| formula | system | theory | remark | ¹⁷O quadrupole coupling C_Q (eQV_zz/h) [MHz] |
|---|---|---|---|---|
| amorphous InGaZnO4 of low density (5.53 g/cm³) | O atom (bonded to 1 In and 3 Zn; 2.30 Å from the defect) at an O vacancy (charge 0; the missing O was bonded to 1 In, 1 Ga and 2 Zn; nearest metals In at 1.9 Å, Zn at 2.0 Å, Zn at 2.2 Å, Ga at 2.3 Å and Zn at 3.6 Å) | LAK on r2SCAN geometries | such values missed their lab check; a learned potential made the glass | -0.96 |